Task: estimate the DFT (r2SCAN) result for trigonal Rb4Sr(O2)3 (#143).
Answer: volume 18.9 Å³ per atom

Task: estimate the DFT (r2SCAN) result for tetragonal RaPa2O6 (#123).
Answer: density ρ 7.83 g cm⁻³, signed distance to the hull of all other phases (positive above) -7 meV atom⁻¹ and cohesive energy (E_coh) 7.14 eV atom⁻¹

Q: What does DFT (r2SCAN) give for Hg2RhTaO6 (R3)?
A: The E_form is -1.38 eV atom⁻¹.

Q: What does DFT (r2SCAN) give for rhombohedral ZrTiN2 (#166)?
A: The volume is 10.8 Å³ per atom.

Task: estimate the DFT-PBEsol result for TmAgTe2 (P3m1).
Answer: f-electron excitation energy to the unoccupied bands in the Hubbard-I approximation 6.2 eV

Task: estimate the r2SCAN+rVV10 result for Sc2BrCl2 (C2/m).
Answer: density ρ 3.43 g cm⁻³, signed distance to the hull of all other phases (positive above) 21 meV atom⁻¹ and cohesive energy (E_coh) 4.42 eV atom⁻¹

Q: What does DFT-PBE give for cubic LiMg7Sn4 (#215)?
A: The density ρ is 3.46 g cm⁻³, the cohesive energy (E_coh) is 2.27 eV atom⁻¹ and the DOS at the Fermi level is 0.26 per eV per atom.

Task: estimate the DFT-PBEsol result for monoclinic Li4SnS4 (#15).
Answer: E_form -1.00 eV atom⁻¹

Q: What does r2SCAN with spin-orbit coupling, self-consistent give for trigonal LaCrIrO6 (#149)?
A: The self-consistent r2SCAN magnetocrystalline anisotropy constant K is 21.32 MJ/m³ and the self-consistent r2SCAN magnetic anisotropy energy per magnetic atom is 7.868 meV.

Q: What does DFT (r2SCAN) give for tetragonal Li2Gd3Mg13Ru2 (#123)?
A: The calculated band gap is 0.00 eV.

Q: What does DFT (r2SCAN) give for rhombohedral Zr2Cu6Be11 (#166)?
A: The volume is 10.5 Å³ per atom.

Task: estimate the DFT (r2SCAN) result for rhombohedral MnPtO3 (#161).
Answer: calculated minimum direct band gap 0.46 eV